Computed values

## monoclinic CuGa$_2$Al$_3$O$_8$ in Cm
GGA-PBEsol results
lattice constant a: 19.95 Å
lattice parameter b: 2.979 Å
lattice constant c: 5.053 Å
mass per unit volume: 4.562 g cm⁻³
average distance from each atom to its closest neighbor: 1.829 Å
lattice parameter β (conventional cell): 93.11 °

## trigonal Mg$_2$Zn$_2$S$_3$Se in P3m1, +0.8% biaxial strain in the (10-10) plane
revPBE+SOC results
hole conductivity effective mass (directional harmonic mean): 0.601 mₑ

## Al2PAs in Cm, +1% uniaxial strain along [100]
GGA-PBEsol results
longest center-to-vertex distance in the Al coordination polyhedron: 2.464 Å
mean ε$_{trans}$: -0.224 %

## 3C-SiC
PBE0@PBE results
computed smallest valence-to-conduction band gap at the same k-point: 6.409 eV
experiment: smallest direct gap = 6.0 eV (cubic, 300 K)